Calculated properties

formula; space group; case; functional; result
RbLiSc2O4; R-3m; -; r²SCAN; formation energy from the elements -3.05 eV atom⁻¹
Nb3C2O2; R-3m; -; r²SCAN; volume 11.7 Å3/atom
Si: the Si(001) surface with 1 Br, 1 Cl, 1 Si and 1 H added, structure a00e02; -; -; r²SCAN; E − E_initial -0.53 eV
NdRhSi; P2_13; (210) face; RPBE; adsorption energy of intact N2 (RPBE) -0.25 eV